First-principles data

| Compound | Case | Theory | d(Ge-Ga) of the new bond, product [angstrom] | d(H-As) of the new bond, product [angstrom] |
|---|---|---|---|---|
| clean GaAs(110) | reaction GeH4(g) → GeH3* + H* (dissociative adsorption; GeH3 goes to the Ga atom and H to the As atom) at two bonded surface atoms (bare Ga and bare As), 1.35 nm² cell | r2SCAN+rVV10 | 2.43 | 1.56 |